Computed values

Q: What does PBE give for an O4SnTi(100) slab (I-4m2) (thickness t = 5.7 Å) (remark: doubtful: it includes the strain energy of another functional's geometry)?
A: The E_surf is 0.69 J/m2.

Task: estimate the PBEsol result for an AlAsGa2P2(010) slab (Cm) (thickness t = 5.9 Å).
Answer: E_surf 0.91 J/m2

Task: estimate the PBE result for the (110) surface of Pb3S2Se (I4/mmm) (9.1 Å film) (remark: doubtful).
Answer: E_surf 0.18 J/m2

Q: What does MACE-MPA-0 (machine-learned potential) give for the (100) surface of PdPtS2 (P2/m) (9.2 Å film)?
A: The E_surf is 0.68 J/m2.

Q: What does PBEsol give for a S2SeZn3(100) slab (Imm2) (thickness t = 3.8 Å) (remark: doubtful: it includes the strain energy of another functional's geometry)?
A: The E_surf is 0.48 J/m2.

Q: What does PBEsol give for the (100) surface of Au3In (Pmmn) (7.1 Å film)?
A: The E_surf is 0.84 J/m2.

Task: estimate the PBE result for a CaPbS2(11-20) slab (R-3m) (thickness t = 6.1 Å) (remark: doubtful: it includes the strain energy of another functional's geometry).
Answer: E_surf 0.78 J/m2

Task: estimate the RPBE result for the (010) surface of Ti3SeS2 (Cm) (8.2 Å film) (remark: doubtful: it includes the strain energy of another functional's geometry).
Answer: E_surf 1.33 J/m2

Q: What does PBEsol give for a NiAs-type CrSb(11-20) slab (thickness t = 6.0 Å) (remark: doubtful: it includes the strain energy of another functional's geometry)?
A: The E_surf is 1.32 J/m2.

Q: What does EAM (force field) give for the (001) surface of CuAl4 (C2/m) (17.8 Å film)?
A: The E_surf is 0.98 J/m2.

Task: estimate the PET-MAD-S 1.6 (machine-learned potential) result for a S2Sn(001) slab (Fd-3m) (thickness t = 13.2 Å).
Answer: E_surf 0.42 J/m2

Task: estimate the revPBE result for the (11-20) surface of Ti3NbCN3 (R3m) (7.6 Å film) (remark: doubtful: it includes the strain energy of another functional's geometry).
Answer: E_surf 2.72 J/m2

Task: estimate the MACE-MPA-0 (machine-learned potential) result for a Hf5N6Zr(100) slab (C2/m) (thickness t = 6.8 Å).
Answer: E_surf 1.45 J/m2

Q: What does PW91 give for a B31 GeRh(001) slab (thickness t = 9.7 Å) (remark: doubtful: it includes the strain energy of another functional's geometry)?
A: The E_surf is 1.56 J/m2.

Q: What does PBE give for a wurtzite CdSe(10-10) slab (thickness t = 14.9 Å) (remark: doubtful: it includes the strain energy of another functional's geometry)?
A: The E_surf is 0.24 J/m2.

Q: What does PET-MAD-S 1.6 (machine-learned potential) give for a CNb2S MAX phase(11-20) slab (thickness t = 6.5 Å)?
A: The E_surf is 2.03 J/m2.

Experiment gives O2Si (phase not stated) a mean surface energy of 0.307 J/m² (silica).
Task: estimate the SevenNet-l3i5 (machine-learned potential) result for a cristobalite O2Si(001) slab (P4_12_12) (thickness t = 10.3 Å).
Answer: E_surf 1.90 J/m2

Task: estimate the PBEsol+D3(BJ) result for the (11-20) surface of Al2CS (R3m) (5.2 Å film) (remark: doubtful: it includes the strain energy of another functional's geometry).
Answer: E_surf 1.71 J/m2

Task: estimate the PBE result for the (11-20) surface of HgZnTe2 (R3m) (4.4 Å film) (remark: doubtful: it includes the strain energy of another functional's geometry).
Answer: E_surf 0.16 J/m2

Q: What does SevenNet-l3i5 (machine-learned potential) give for the (100) surface of MgNb2O6 (P-421m) (7.1 Å film)?
A: The E_surf is 0.86 J/m2.

Task: estimate the PET-MAD-S 1.6 (machine-learned potential) result for a GaInO4Zn(11-20) slab (R3m) (thickness t = 6.6 Å).
Answer: E_surf 1.22 J/m2

Q: What does LDA give for the (001) surface of Ti4NbN5 (Immm) (22.6 Å film) (remark: doubtful: it includes the strain energy of another functional's geometry)?
A: The E_surf is 3.19 J/m2.

Q: What does PBE give for the (11-20) facet of millerite (NiS) (R3m) (thickness t = 18.8 Å)?
A: The E_surf is 0.69 J/m2.

Q: What does LDA give for the (100) surface of epsilon-Ti2N (P42/mnm) (9.9 Å film) (remark: doubtful: it includes the strain energy of another functional's geometry)?
A: The E_surf is 3.49 J/m2.